Relaxed structures from a DFT study of a Ga vacancy near the interface of SiO2 on the polar faces of Al0.25Ga0.75N

They can include metastable forms and reference structures, such as a clean host or a free molecule. Learned potentials proposed many of the starting structures, and made any amorphous part.

A periodic cell (Al20Ga58H6N75O73Si33, charge +2, net moment 1 μB), relaxed in r2SCAN:
265
Lattice="11.4786 0 0 -0.4415 11.4701 0 0.8757 -0.6175 24.9292" pbc="T T T"
N 2.324 8.826 0.416
N 8.536 7.191 0.503
N 4.621 11.056 0.524
N 9.455 4.173 0.675
N 3.35 5.71 0.736
N 0.207 6.435 0.69
N 5.452 7.948 0.674
N 1.897 0.399 0.842
N 7.261 1.937 0.806
N 1.083 3.394 0.841
N 6.309 4.957 0.794
N 10.78 9.559 0.824
N 7.815 10.333 0.815
N 10.409 1.131 0.886
N 4.183 2.694 0.909
Ga 6.799 0.101 1.237
Ga 10.348 7.713 1.225
Ga 4.106 9.308 1.211
Ga 3.76 0.846 1.277
Ga 11.208 4.698 1.349
Ga 8.116 5.427 1.301
Ga 1.956 7.028 1.27
Ga 7.252 8.542 1.319
Al 1.076 10.054 1.277
Al 0.625 1.656 1.432
Ga 9.063 2.396 1.368
Ga 2.83 3.964 1.438
Al 5.052 6.213 1.422
Al 9.521 10.862 1.402
Ga 5.957 3.188 1.471
N 6.745 0.087 3.165
N 10.311 7.731 3.197
N 4.123 9.232 3.198
N 1.125 9.987 3.193
N 3.748 0.865 3.256
N 0.679 1.662 3.291
N 9.028 2.409 3.305
N 11.206 4.696 3.291
N 8.074 5.46 3.258
N 5.053 6.229 3.296
N 2.006 7.014 3.255
N 7.197 8.535 3.288
N 9.488 10.821 3.271
N 5.975 3.187 3.421
N 2.862 4.003 3.364
Ga 10.799 9.516 3.848
Ga 7.674 10.375 3.831
Ga 1.977 0.334 3.866
Ga 10.391 1.141 3.911
Ga 7.279 1.801 3.866
Ga 4.164 2.647 3.926
Ga 1.074 3.442 3.943
Ga 9.426 4.205 3.921
Al 6.357 4.98 3.918
Al 3.303 5.763 3.929
Ga 0.192 6.492 3.881
Ga 8.542 7.256 3.871
Al 5.455 8.016 3.922
Al 2.404 8.764 3.89
Ga 4.585 11.019 3.883
N 7.631 1.236 5.711
N 7.684 11.085 5.686
N 1.97 0.346 5.814
N 10.49 1.164 5.842
N 6.343 4.989 5.822
N 3.256 5.761 5.83
N 8.712 7.073 5.778
N 5.324 8.041 5.758
N 2.37 8.749 5.818
N 10.744 9.547 5.803
N 4.125 2.639 5.879
N 1.026 3.473 5.874
N 9.441 4.17 5.872
N 0.196 6.456 5.855
N 4.543 10.99 5.869
Al 1.938 6.989 6.433
Ga 9.497 10.895 6.445
Ga 3.691 0.827 6.507
Ga 0.712 1.656 6.497
Ga 9.106 2.333 6.452
Ga 2.765 4.002 6.475
Al 11.19 4.701 6.46
Ga 5.039 6.361 6.529
Ga 10.347 7.783 6.494
Al 4.126 9.228 6.471
Ga 1.05 10.049 6.465
Al 6.595 -0.027 6.618
Ga 5.662 3.434 6.609
Ga 8.092 5.428 6.557
N 11.179 4.666 8.342
N 1.926 6.957 8.331
N 6.709 0.095 8.446
N 0.661 1.586 8.436
N 8.966 2.371 8.361
N 2.815 3.917 8.405
N 10.282 7.78 8.426
N 4.153 9.233 8.396
N 1.05 10.104 8.432
N 9.428 10.781 8.369
N 3.664 0.883 8.454
N 5.854 3.229 8.467
N 8.033 5.433 8.489
N 5.058 6.246 8.525
N 7.127 8.484 8.758
Ga 2.351 8.757 8.946
Ga 10.319 1.106 9
Ga 7.213 1.9 9.044
Al 4.084 2.659 8.996
Ga 9.421 4.151 9.037
Ga 0.123 6.462 8.965
Ga 7.67 10.31 9.025
Al 1.948 0.368 9.09
Ga 1.028 3.397 9.067
Ga 3.265 5.688 9.061
Ga 8.543 7.217 9.131
Ga 10.768 9.55 9.105
Ga 4.508 11.022 9.111
Al 6.322 4.977 9.191
Al 5.358 8.001 9.221
N 4.077 2.727 10.814
N 10.293 1.116 10.894
N 9.424 4.093 10.941
N 0.143 6.486 10.883
N 2.34 8.683 10.877
N 7.689 10.298 10.943
N 1.988 0.392 11.031
N 7.242 1.916 10.983
N 0.983 3.311 11.004
N 3.19 5.719 11.043
N 6.307 4.928 11.126
N 8.535 7.233 11.075
N 10.815 9.583 11.097
N 4.51 11.02 11.073
Al 1.86 6.951 11.235
N 5.308 8.073 11.199
Ga 6.778 0.111 11.548
Ga 11.186 4.671 11.547
Ga 3.795 1.01 11.589
Al 0.543 1.539 11.59
Al 9.013 2.363 11.582
Ga 5.809 3.08 11.617
Ga 1.166 10.054 11.624
Ga 9.429 10.833 11.597
Ga 2.734 3.895 11.689
Ga 8.155 5.397 11.692
Ga 7.201 8.533 11.701
Al 3.912 9.331 11.71
Ga 4.957 6.207 11.847
Ga 10.329 7.742 11.772
O 5.047 1.947 13.05
O 2.619 9.757 13.12
O 11.698 0.935 13.197
H 2.786 3.77 13.204
O 6.95 -0.059 13.312
O 9.296 2.113 13.268
O 11.383 5.146 13.279
H 10.536 7.86 13.286
O 8.688 5.236 13.396
O 7.518 8.904 13.463
O 4.982 5.994 13.658
O 9.083 11.018 13.747
Si 10.286 1.069 13.988
Si 7.491 10.393 14.06
Si 10.078 5.227 14.214
O 3.262 7.685 14.577
Si 5.184 2.255 14.668
Si 2.972 9.264 14.684
O 6.368 3.388 14.77
O 4.367 10.035 14.88
Si 4.116 6.347 14.976
O 3.712 2.711 15.153
O 10.14 3.979 15.228
O 10.08 6.54 15.194
O 2.964 5.228 15.251
O 10.611 1.44 15.521
O 5.585 0.995 15.581
O 6.892 10.449 15.572
O 1.135 3.22 15.685
Si 2.663 3.742 15.826
O 1.854 9.518 15.816
Si 5.343 10.89 15.849
O 7.731 5.571 15.896
Si 11.052 2.94 16.031
Si 7.099 4.058 16.071
O 5.009 6.591 16.345
Si 8.919 6.652 16.299
O 8.585 8.246 16.515
O 10.871 9.623 16.628
O 8.11 2.993 16.749
O 5.889 4.267 17.136
Si 0.916 9.355 17.144
Si 9.424 9.373 17.34
O 4.829 10.518 17.329
O 2.949 3.778 17.395
O 10.604 3.062 17.592
O 8.575 10.733 17.619
Si 5.562 5.763 17.668
O 9.438 6.174 17.761
O 1.035 7.896 17.882
Si 9.047 2.956 18.085
O 1.378 10.483 18.231
O 6.891 6.269 18.503
Si 3.099 4.618 18.743
O 4.361 5.636 18.735
O 9.824 8.887 18.842
Si 5.321 -0.443 18.86
Si 8.425 0.036 18.939
O 8.874 1.575 18.884
Si 8.4 5.763 18.935
O 4.411 0.898 19.04
O 1.798 5.543 18.986
O 6.841 -0.02 19.112
O 8.545 4.15 19.077
Si 1.351 7.068 19.26
Si 1.604 -0.391 19.73
O 1.976 1.18 19.836
O 3.345 3.434 19.81
O 4.419 9.776 19.808
Si 3.456 1.838 19.968
O 2.562 7.846 20.006
Si 9.878 9.822 20.173
O 11.122 10.843 20.185
O 8.879 6.455 20.319
O 11.551 6.91 20.261
O 8.573 10.754 20.255
Si 3.223 9.14 20.701
O 2.107 10.313 20.808
Si 10.165 7.123 21.043
O 9.967 8.707 21.323
O 4.108 1.765 21.45
O 5.894 -0.229 22.02
O 3.633 8.709 22.237
Si 5.085 1.071 22.463
O 10.159 6.479 22.575
O 6.307 1.955 23.135
O 6.135 8.6 23.097
O 1.615 7.247 23.198
O 5.436 4.012 23.343
O 8.91 4.177 23.344
O 11.58 4.226 23.256
O 10.193 1.915 23.394
O 2.832 4.607 23.362
O 7.441 6.198 23.424
O 1.558 0.871 23.469
O 4.795 6.475 23.475
Si 2.685 8.375 23.529
Ga 6.003 10.335 23.494
O 8.185 -0.583 23.564
O 8.68 8.304 23.572
O 10.334 10.336 23.569
O 4.13 0.512 23.679
Ga 1.272 5.524 23.666
Si 9.035 6.745 23.696
O 1.918 9.817 23.67
Ga 11.289 0.578 23.834
Si 10.294 3.46 23.792
Ga 7.177 4.194 23.782
Si 6.178 7.235 23.838
Si 4.265 4.991 23.883
Si 2.68 -0.108 24.016
Si 8.871 9.844 23.971
H 8.143 1.332 24.71
H 1.988 2.785 24.744
H 11.612 9.029 24.732
H 5.139 2.142 24.824

A periodic cell (Al20Ga58H6N75O73Si33, charge +3), relaxed in r2SCAN:
265
Lattice="11.4786 0 0 -0.4415 11.4701 0 0.8757 -0.6175 24.9292" pbc="T T T"
N 2.323 8.823 0.427
N 8.517 7.159 0.466
N 4.641 11.053 0.588
N 9.429 4.134 0.668
N 6.243 4.869 0.706
N 3.315 5.689 0.694
N 0.192 6.431 0.667
N 5.446 7.914 0.68
N 1.056 3.371 0.837
N 10.775 9.548 0.838
N 1.897 0.396 0.864
N 7.252 1.889 0.892
N 4.142 2.67 0.942
N 7.795 10.292 0.859
N 10.38 1.119 0.952
Ga 8.037 5.382 1.179
Ga 1.95 7.019 1.234
Ga 10.326 7.693 1.189
Ga 4.115 9.283 1.197
Ga 6.812 0.061 1.348
Ga 3.755 0.825 1.311
Ga 11.187 4.69 1.294
Ga 7.247 8.478 1.307
Al 1.074 10.045 1.269
Ga 9.039 2.392 1.425
Ga 2.8 3.958 1.416
Al 5.034 6.156 1.352
Al 9.501 10.829 1.427
Al 0.613 1.638 1.451
Ga 5.917 3.153 1.479
N 8.012 5.415 3.146
N 11.209 4.699 3.246
N 2.024 7.015 3.228
N 10.322 7.702 3.176
N 4.143 9.223 3.201
N 1.125 9.97 3.2
N 6.795 0.07 3.308
N 3.736 0.84 3.289
N 0.638 1.634 3.325
N 5.029 6.199 3.253
N 7.219 8.434 3.302
N 9.466 10.78 3.312
N 9 2.431 3.416
N 5.912 3.186 3.404
N 2.821 3.99 3.358
Ga 9.413 4.28 3.841
Ga 0.234 6.486 3.843
Ga 8.583 7.127 3.816
Ga 10.806 9.476 3.833
Ga 1.959 0.313 3.873
Ga 10.343 1.106 3.915
Ga 7.212 1.862 3.948
Ga 4.121 2.639 3.935
Ga 1.039 3.432 3.925
Al 6.325 4.959 3.886
Al 3.291 5.744 3.893
Al 5.447 7.97 3.851
Al 2.424 8.758 3.87
Ga 7.682 10.237 3.929
Ga 4.586 11.007 3.911
N 9.505 4.947 5.702
N 9.029 6.546 5.671
N 5.254 7.973 5.728
N 1.919 0.335 5.83
N 6.274 4.944 5.808
N 3.266 5.742 5.809
N 0.37 6.494 5.827
N 2.438 8.77 5.814
N 10.775 9.453 5.805
N 7.667 10.472 5.831
N 10.344 1.083 5.869
N 7.137 1.83 5.902
N 4.085 2.634 5.885
N 0.959 3.456 5.869
N 4.583 11.013 5.889
Al 11.275 4.82 6.44
Al 2.033 7.017 6.431
Al 6.718 0.043 6.501
Ga 3.68 0.829 6.487
Ga 0.631 1.635 6.487
Ga 8.883 2.043 6.545
Ga 5.838 3.173 6.506
Ga 2.773 3.96 6.453
Ga 5.014 6.259 6.533
Ga 10.435 7.665 6.452
Al 4.166 9.278 6.486
Ga 1.062 10.024 6.462
Ga 9.444 10.69 6.466
Ga 7.869 5.431 6.667
N 11.185 4.683 8.322
N 1.957 6.972 8.339
N 6.758 0.113 8.399
N 3.668 0.882 8.447
N 0.652 1.581 8.429
N 8.975 2.38 8.377
N 2.803 3.921 8.395
N 10.286 7.759 8.402
N 4.188 9.236 8.4
N 1.062 10.091 8.438
N 9.447 10.758 8.408
N 5.85 3.229 8.46
N 8.004 5.425 8.548
N 5.06 6.244 8.529
N 7.148 8.474 8.777
Ga 0.154 6.471 8.95
Ga 10.337 1.086 9.011
Al 4.097 2.669 8.963
Ga 1.031 3.395 9.041
Ga 9.438 4.166 9.016
Ga 2.386 8.769 8.954
Ga 7.658 10.3 9.011
Al 1.959 0.367 9.074
Ga 7.176 1.916 9.061
Ga 3.269 5.681 9.057
Ga 8.54 7.228 9.097
Ga 10.788 9.529 9.101
Ga 4.551 11.045 9.063
Al 6.275 4.939 9.204
Al 5.383 7.997 9.225
N 4.074 2.732 10.8
N 10.299 1.112 10.901
N 9.433 4.098 10.922
N 0.16 6.5 10.873
N 2.359 8.694 10.887
N 1.987 0.395 11.019
N 7.25 1.926 10.995
N 0.98 3.317 10.993
N 3.198 5.718 11.045
N 7.691 10.301 10.955
N 4.524 11.03 11.046
N 6.293 4.924 11.138
N 8.527 7.235 11.08
N 10.83 9.569 11.131
Al 1.884 6.962 11.23
N 5.316 8.076 11.214
Ga 6.773 0.127 11.54
Ga 11.192 4.677 11.524
Ga 3.796 1.009 11.559
Al 0.552 1.542 11.587
Al 9.021 2.366 11.579
Ga 5.802 3.077 11.627
Ga 1.195 10.066 11.642
Ga 9.435 10.837 11.617
Ga 2.74 3.894 11.666
Ga 8.134 5.371 11.666
Ga 10.332 7.733 11.702
Ga 7.188 8.549 11.715
Al 3.93 9.35 11.712
Ga 4.957 6.212 11.862
O 5.055 1.954 13.044
O 2.635 9.799 13.123
O 11.718 0.953 13.199
H 2.753 3.777 13.193
O 11.359 5.218 13.247
O 6.975 -0.069 13.297
O 9.324 2.147 13.266
H 10.351 7.755 13.274
O 8.673 5.207 13.374
O 7.566 8.911 13.469
O 4.987 6.012 13.669
O 9.103 11.043 13.743
Si 10.307 1.099 13.99
Si 7.517 10.401 14.07
Si 10.061 5.25 14.196
O 3.257 7.709 14.549
Si 5.194 2.277 14.662
Si 2.992 9.293 14.692
O 6.377 3.414 14.752
O 4.401 10.042 14.877
Si 4.11 6.377 14.979
O 3.721 2.742 15.136
O 10.048 6.604 15.123
O 10.179 4.037 15.233
O 2.962 5.25 15.243
O 10.619 1.484 15.519
O 5.6 1.014 15.565
O 6.912 10.479 15.573
O 1.151 3.248 15.696
Si 2.683 3.766 15.841
O 7.729 5.624 15.844
O 1.894 9.553 15.835
Si 5.357 10.911 15.859
Si 11.072 2.972 16.046
Si 7.102 4.106 16.048
O 4.993 6.634 16.347
Si 8.901 6.712 16.273
O 8.618 8.309 16.497
O 10.918 9.662 16.632
O 8.134 3.06 16.722
O 5.896 4.316 17.109
Si 0.958 9.398 17.175
Si 9.469 9.423 17.345
O 4.843 10.549 17.335
O 2.989 3.802 17.401
O 10.61 3.1 17.595
O 8.62 10.782 17.61
Si 5.563 5.803 17.665
O 9.444 6.204 17.709
O 1.067 7.932 17.899
Si 9.046 3.001 18.079
O 1.418 10.534 18.253
O 6.908 6.321 18.459
O 4.382 5.657 18.744
Si 3.125 4.63 18.764
O 9.863 8.931 18.842
Si 5.35 -0.437 18.88
Si 8.458 0.067 18.94
O 8.855 1.62 18.866
Si 8.412 5.813 18.908
O 1.817 5.552 18.979
O 6.879 -0.042 19.115
O 4.462 0.913 19.074
O 8.55 4.202 19.059
Si 1.377 7.081 19.27
Si 1.661 -0.362 19.772
O 3.384 3.448 19.824
O 4.445 9.771 19.807
O 2.071 1.192 19.949
Si 3.554 1.861 20.044
O 2.601 7.836 20.011
Si 9.926 9.861 20.183
O 11.168 10.884 20.201
O 8.893 6.528 20.268
O 11.57 6.921 20.262
O 8.627 10.803 20.254
Si 3.258 9.131 20.711
O 2.134 10.291 20.83
Si 10.179 7.15 21.037
O 10.013 8.738 21.325
O 4.304 1.853 21.479
O 5.893 -0.227 22.067
O 3.658 8.692 22.24
O 10.12 6.462 22.544
Si 5.228 1.15 22.558
O 5.37 4.155 23.179
O 1.586 7.289 23.211
O 6.144 8.63 23.16
O 6.413 1.956 23.34
O 11.509 4.245 23.266
O 2.775 4.664 23.317
O 10.198 1.881 23.38
O 8.816 4.092 23.364
O 7.418 6.226 23.385
O 1.563 0.875 23.52
O 4.72 6.568 23.512
Si 2.707 8.375 23.531
Ga 6.034 10.363 23.54
O 8.219 -0.564 23.6
Ga 1.215 5.551 23.631
O 8.715 8.317 23.568
O 4.157 0.575 23.7
Ga 7.054 3.755 23.692
Si 8.977 6.734 23.654
O 1.977 9.838 23.683
O 10.356 10.324 23.656
Si 10.238 3.431 23.773
Si 4.219 5.045 23.823
Si 6.176 7.221 23.824
Ga 11.295 0.573 23.872
Si 2.723 -0.085 24.03
Si 8.875 9.836 24.01
H 1.967 2.727 24.74
H 11.598 9.04 24.747
H 8.13 1.239 24.794
H 5.101 2.093 24.857

A periodic cell (Al20Ga58H6N75O73Si33, charge +3), relaxed in r2SCAN:
265
Lattice="11.4786 0 0 -0.4415 11.4701 0 0.8757 -0.6175 24.9292" pbc="T T T"
N 2.307 8.826 0.437
N 8.502 7.162 0.48
N 4.631 11.055 0.581
N 9.412 4.144 0.69
N 6.249 4.882 0.736
N 3.3 5.704 0.718
N 0.169 6.435 0.703
N 5.427 7.92 0.675
N 10.765 9.552 0.84
N 7.79 10.31 0.843
N 1.892 0.407 0.865
N 10.381 1.119 0.933
N 7.233 1.891 0.868
N 4.137 2.683 0.945
N 1.04 3.386 0.856
Ga 8.039 5.398 1.239
Ga 10.301 7.705 1.21
Ga 4.099 9.29 1.197
Ga 6.801 0.068 1.34
Ga 3.752 0.835 1.308
Ga 11.163 4.691 1.335
Ga 1.93 7.026 1.259
Ga 7.226 8.499 1.283
Al 1.063 10.056 1.272
Ga 9.022 2.379 1.4
Ga 2.792 3.965 1.427
Al 5.026 6.163 1.362
Al 9.494 10.838 1.423
Al 0.604 1.646 1.454
Ga 5.916 3.158 1.488
N 8.044 5.436 3.235
N 10.296 7.72 3.2
N 4.118 9.227 3.2
N 1.119 9.981 3.201
N 6.781 0.073 3.299
N 3.738 0.848 3.288
N 0.635 1.638 3.327
N 11.181 4.689 3.293
N 5.021 6.2 3.26
N 1.989 7.011 3.258
N 7.178 8.47 3.256
N 9.462 10.786 3.305
N 8.985 2.394 3.357
N 5.921 3.192 3.407
N 2.82 3.99 3.365
Al 5.426 7.975 3.84
Ga 10.806 9.498 3.85
Ga 1.962 0.323 3.876
Ga 10.336 1.11 3.927
Ga 4.132 2.645 3.942
Ga 1.043 3.431 3.943
Ga 9.403 4.205 3.915
Al 6.326 4.965 3.912
Al 3.279 5.746 3.903
Ga 0.183 6.483 3.866
Ga 8.535 7.215 3.878
Al 2.404 8.759 3.879
Ga 7.676 10.25 3.914
Ga 4.58 11.008 3.917
Ga 7.217 1.856 3.963
N 5.226 7.968 5.711
N 1.949 0.346 5.832
N 6.332 4.964 5.82
N 3.244 5.749 5.816
N 8.691 7.099 5.782
N 2.415 8.753 5.819
N 10.8 9.519 5.816
N 7.688 10.491 5.811
N 10.342 1.123 5.873
N 7.196 1.839 5.906
N 4.123 2.646 5.889
N 1.007 3.446 5.882
N 9.456 4.2 5.873
N 0.222 6.452 5.852
N 4.601 11.013 5.893
Al 1.962 6.997 6.43
Al 6.748 0.082 6.504
Ga 3.708 0.842 6.489
Ga 0.638 1.627 6.486
Ga 8.98 2.384 6.464
Ga 5.894 3.187 6.498
Ga 2.797 3.956 6.461
Al 11.198 4.704 6.456
Ga 8.067 5.461 6.526
Ga 5.044 6.257 6.526
Ga 10.334 7.759 6.469
Al 4.16 9.278 6.486
Ga 1.073 10.046 6.472
Ga 9.448 10.77 6.463
N 11.196 4.672 8.348
N 1.95 6.967 8.335
N 6.766 0.105 8.4
N 3.683 0.885 8.448
N 0.663 1.578 8.433
N 8.987 2.375 8.386
N 2.821 3.917 8.401
N 10.3 7.775 8.424
N 4.193 9.233 8.397
N 1.076 10.098 8.444
N 9.457 10.764 8.408
N 5.873 3.226 8.453
N 8.045 5.432 8.48
N 5.071 6.247 8.517
N 7.16 8.475 8.793
Ga 0.15 6.465 8.942
Ga 2.39 8.765 8.948
Ga 10.327 1.103 8.996
Ga 7.214 1.911 9.036
Al 4.125 2.671 8.955
Ga 1.046 3.39 9.042
Ga 9.432 4.156 9.021
Ga 3.282 5.682 9.04
Ga 7.671 10.303 9.004
Al 1.973 0.372 9.078
Al 6.32 4.946 9.149
Ga 8.549 7.216 9.075
Ga 10.8 9.542 9.104
Ga 4.563 11.043 9.058
Al 5.39 7.996 9.22
N 4.085 2.732 10.796
N 10.311 1.11 10.898
N 9.442 4.097 10.935
N 0.166 6.498 10.875
N 2.367 8.691 10.883
N 2.001 0.396 11.023
N 7.261 1.92 10.986
N 0.991 3.313 10.999
N 3.207 5.717 11.033
N 7.701 10.298 10.952
N 4.533 11.026 11.041
N 6.312 4.927 11.105
N 8.533 7.232 11.072
N 10.843 9.57 11.134
Al 1.892 6.961 11.22
N 5.324 8.074 11.207
Ga 6.78 0.128 11.53
Ga 11.202 4.676 11.524
Ga 3.811 1.009 11.559
Al 0.561 1.536 11.588
Al 9.028 2.36 11.576
Ga 5.822 3.079 11.601
Ga 2.755 3.896 11.646
Ga 1.207 10.066 11.641
Ga 9.446 10.837 11.614
Ga 8.14 5.375 11.662
Ga 10.339 7.733 11.69
Ga 7.195 8.547 11.708
Al 3.938 9.347 11.706
Ga 4.973 6.208 11.839
O 5.067 1.949 13.03
O 2.644 9.795 13.121
O 11.725 0.946 13.2
H 2.76 3.786 13.182
O 6.981 -0.078 13.288
O 9.33 2.139 13.264
O 11.367 5.2 13.25
H 10.323 7.75 13.263
O 8.679 5.195 13.372
O 7.567 8.904 13.465
O 4.992 6.001 13.648
O 9.108 11.035 13.742
Si 10.312 1.09 13.988
Si 7.522 10.395 14.066
Si 10.07 5.239 14.196
O 3.264 7.699 14.537
Si 5.198 2.269 14.648
O 6.38 3.405 14.748
Si 2.997 9.283 14.688
O 4.406 10.028 14.882
Si 4.117 6.366 14.96
O 3.72 2.734 15.114
O 10.051 6.598 15.117
O 10.179 4.032 15.24
O 2.965 5.239 15.22
O 10.623 1.476 15.518
O 5.596 1.006 15.555
O 6.916 10.477 15.568
O 1.154 3.24 15.692
Si 2.685 3.758 15.826
O 7.736 5.612 15.837
O 1.897 9.536 15.832
Si 5.36 10.905 15.858
Si 11.074 2.964 16.045
Si 7.108 4.093 16.044
O 4.997 6.618 16.33
Si 8.907 6.704 16.268
O 8.622 8.3 16.494
O 10.921 9.656 16.632
O 8.136 3.045 16.719
O 5.902 4.305 17.106
Si 0.961 9.391 17.173
Si 9.471 9.414 17.345
O 4.851 10.548 17.337
O 2.999 3.802 17.384
O 10.613 3.088 17.596
O 8.62 10.772 17.612
Si 5.567 5.795 17.654
O 9.448 6.194 17.704
O 1.066 7.927 17.902
Si 9.048 2.99 18.076
O 1.425 10.529 18.248
O 6.911 6.315 18.448
O 4.384 5.655 18.733
Si 3.128 4.625 18.752
O 9.866 8.921 18.84
Si 5.354 -0.449 18.887
Si 8.46 0.056 18.943
O 8.855 1.61 18.866
Si 8.414 5.805 18.902
O 1.818 5.545 18.97
O 6.883 -0.056 19.126
O 4.467 0.901 19.085
O 8.55 4.194 19.054
Si 1.374 7.07 19.271
Si 1.666 -0.368 19.768
O 3.386 3.441 19.809
O 4.446 9.754 19.805
O 2.075 1.186 19.949
Si 3.558 1.856 20.046
O 2.595 7.824 20.016
Si 9.931 9.85 20.182
O 11.173 10.874 20.196
O 8.892 6.518 20.264
O 11.568 6.903 20.264
O 8.634 10.795 20.255
Si 3.256 9.121 20.712
O 2.138 10.286 20.827
Si 10.175 7.138 21.038
O 10.016 8.727 21.324
O 4.306 1.866 21.483
O 5.872 -0.225 22.066
O 3.645 8.682 22.244
O 10.108 6.453 22.546
Si 5.229 1.16 22.562
O 6.139 8.627 23.149
O 5.351 4.146 23.231
O 1.564 7.296 23.235
O 6.424 1.958 23.34
O 11.5 4.253 23.291
O 2.757 4.671 23.345
O 10.19 1.894 23.402
O 8.807 4.106 23.375
O 7.403 6.226 23.389
O 1.563 0.884 23.51
O 4.701 6.571 23.516
Si 2.696 8.378 23.54
Ga 6.026 10.361 23.529
O 8.211 -0.57 23.571
O 8.717 8.311 23.575
O 10.351 10.33 23.631
O 4.154 0.593 23.707
Ga 7.048 3.76 23.712
Ga 1.199 5.56 23.658
Si 8.966 6.724 23.659
O 1.979 9.848 23.686
Si 10.223 3.444 23.795
Si 4.204 5.053 23.847
Si 6.159 7.222 23.822
Ga 11.295 0.577 23.86
Si 2.721 -0.072 24.03
Si 8.872 9.839 23.992
H 11.589 9.033 24.747
H 8.091 1.24 24.771
H 1.942 2.758 24.758
H 5.096 2.111 24.86
